DFT results

formula, symmetry, case, functional, remark, result, expt.
ordered HgGa0.5Al0.5O2, "P2/m, No. 10", external pressure of 7.5 GPa, DFT-PBE, -, unit-cell parameter a 5.103 Å; b lattice parameter 2.938 Å; unit cell dimension c 6.842 Å; theoretical density 9.361 g/cm^3; mean distance to the closest neighbouring atom 2.032 Å; average of the 2 shortest interatomic distances from the Hg site 2.348 Å, -
PdCo3Si8, "Cmmm, No. 65", -, SevenNet-0 (machine-learned potential), without LO-TO splitting, ω_max(Γ) 375 cm⁻¹, -
Ti2SiCN2, "P3m1, No. 156", -, DFT-PBEsol, -, atomic volume 9.0 Å3/atom, -
BaCo2As2, "I4/mmm, No. 139", -, DFT-PBEsol, -, atomic volume 18.6 Å3/atom, -
Ga3AsP2O12, "C2, No. 5", "(001) biaxial strain, ε = +1.6%", DFT-r2SCAN, -, atomic volume 13.5 Å3/atom, -
AgScPBr, R3m, on the lattice of KScPBr, DFT-PBE, -, ε(0) 14.8, -
SrCaPCl, "P4/mmm, No. 123", -, rSCAN, -, hole conductivity effective mass (directional harmonic mean) 0.213 m_0, -
ordered Ba1.5Sr0.5H3NSe6, "P-6, No. 174", external pressure of 4 GPa, DFT-r2SCAN, -, atomic volume 21.3 Å3/atom, -
CrNb2CN2, "Immm, No. 71", "(001) biaxial strain, ε = +1.2%", DFT-PBEsol, -, "density of electronic states g(E) within roughly 0.2 eV on either side of the Fermi level 0.509 states/eV per atom; spin polarisation near the Fermi level 12.46 %; largest single-site spin moment (m_max) 1.861 μ_B; elastic strain energy 5.267 meV/atom; average in-plane normal stress (+ tensile, − compressive) 6.950 GPa", -
VPtS4, "P2/m, No. 10", -, LDA (VWN), -, density of electronic states g(E) within roughly 0.2 eV on either side of the Fermi level 0.437 states/eV per atom; spin polarisation near the Fermi level 71.72 %; largest single-site spin moment (m_max) 0.997 μ_B, -
GeSiN2O, "P21, No. 4", -, HSE06@PBE, -, calculated energy band gap 5.16 eV, -
ordered HgS0.5Te0.5, "P4/mmm, No. 123", -, SevenNet-l3i5 (machine-learned potential), -, formation energy per atom 0.05 eV atom⁻¹, -
IrCS4, "P21/c, No. 14", -, DFT-PBEsol, -, unit-cell parameter a 6.939 Å; b lattice parameter 5.670 Å; unit cell dimension c 5.706 Å; theoretical density 5.241 g/cm^3; mean distance to the closest neighbouring atom 1.896 Å; β angle of the conventional unit cell 110.2 deg, -
TiSnSe4, -, "sheet, +4.8% biaxial strain in its plane", LDA (VWN), -, calculated energy band gap 0.00 eV, -
barium sulfate (BaSO4), "Cmcm, No. 63", -, DFT (LDA), doubtful, hole conductivity effective mass (directional harmonic mean) 4.648 m_0, -
rutile tin dioxide, "P42/mnm, No. 136", -1.5% strain applied along the [100] axis, DFT-PBE, without LO-TO splitting, ω_max(Γ) 690 cm⁻¹, "unstrained SnO2 (rutile, P42/mnm): highest zone-centre phonon = 776 cm⁻¹ (B2g Raman)"